r2SCAN predicts that diffusion of the Al vacancy along the coincidence interface of Al-terminated θ-CuAl2(001) with Ti(0001) (matched at 3:15 surface cells, rotated by 15°, Ti strained by 0.1% and -3.6%) (remark: this method missed its lab check; an idealized interface; metastable, as the host can rebuild around the defect; the host has moments that may be an artifact; not relaxed in its magnetic state; the interface was relaxed in a higher electronic state) has a segregation energy relative to the same defect in bulk CuAl₂ (negative = favourable) of -0.57 eV. r2SCAN predicts that diffusion of the Cu self-interstitial along the metastable form of the coincidence interface of Al-terminated θ-CuAl2(001) with Ta-terminated WC-type TaN(0001) (matched at 3:15 surface cells, rotated by 15°, TaN strained by 0.1% and -3.7%) (remark: this method missed its lab check; an idealized interface; the clean interface may be only metastable) has a segregation energy relative to the same defect in bulk CuAl₂ (negative = favourable) of -1.09 eV. RPBE gives diffusion of the Cu self-interstitial along the (211) twin boundary in θ-CuAl2 (remark: not checked against measurements) a segregation energy relative to the same defect in bulk CuAl₂ (negative = favourable) of -0.68 eV. r²SCAN+rVV10 gives diffusion of the Cu self-interstitial along the coincidence interface of Al-terminated θ-CuAl2(001) with two sheets of graphene (matched at 3:20 surface cells, rotated by 15°, graphene strained by 3.5% and -0.4%) (remark: the same calculation in r2SCAN missed its lab check; an idealized interface) a segregation energy relative to the same defect in bulk CuAl₂ (negative = favourable) of -0.62 eV.